First-principles data

With HSE06 ΔSCF on r²SCAN+rVV10 geometries, we obtain for a surface Al atom (bonded to 3 O and F, and to Cl of the adsorbate; 3.0 Å below the adsorbate-free surface's top heavy atom) beside reacted HfCl4 (split into Cl3Hf (on F and O) and Cl (on Al)) on a-Al₂O₃ with F coverage of 7.2 nm⁻² (θ = 0.90 nm⁻²) (remark: its lab check passed, but had no case like this; one small patch, and a learned potential made the glass; the surface is metastable, as it has a lower form; other products may be lower) a core-level Al 2p3/2 binding-energy shift (relative to the substrate's own line) of -0.16 eV.